Calculated properties

| Compound | Symmetry | Functional | Remark | Enthalpy of mixing ΔH_mix from the P-3m1 end members Sc6Sn2S and Sc6Pb2S [meV per atom] |
|---|---|---|---|---|
| Sc6SnPbS | P3m1 | HSE06 hybrid DFT | doubtful: it includes the strain energy of another functional's geometry | 0.519 |